formula, space group, system, theory, remark, q_max (most positive stable charge) [e]
alpha-quartz GeO2, P3121, P on Ge's site next to Si on Ge's site, HSE06, shallow levels aren't counted, 1